When orthorhombic CaLa5Au6 in Immm is calculated with r2SCAN, the heat of formation is -0.84 eV per atom. When triclinic C11H12N4O3S in P-1 is calculated with r2SCAN+rVV10, the hole eff. mass (20° from [1−11]) is 1.7 m₀, the hole effective mass at 21 degrees from the direction perpendicular to the bc plane is 3.1 m₀ and the hole eff. mass (17° from [10−1]) is 4.2 m₀. We ran r2SCAN+rVV10 on triclinic C34H30N2NiO12 in P-1 and found that its depth of the other spin channel's band edge below the valence band maximum is 0.25 eV and its E_CBM(opposite spin) − E_CBM is 0.02 eV. We ran r2SCAN+rVV10 on monoclinic Y6InTe5 in C2/m and found that its shortest Y–In distance is 2.98 Å and its shortest Y–Te distance is 3.08 Å. When Ag2Au in Cmcm is calculated with r2SCAN, the interband ε2 at 3 eV is 5.0 and the interband ε2 at 5 eV is 4.0. We ran r2SCAN+rVV10 on monoclinic C6H21Cl3N2 in P21 and found that its per-atom electron population of the occupied Cl(3p) states is 5.6 and its occupied Cl 3p band centre relative to the VBM is -0.58 eV. When tetragonal LaNi2Cu2 in I4/mmm is calculated with r2SCAN, the interband ε2 at 3 eV is 14 and the interband ε2 at 5 eV is 5.8. We ran r2SCAN+U on NiWO4 in P21/c and found that its valence-band separation Ev1 − Ev2 within the VBM spin channel is 0.29 eV.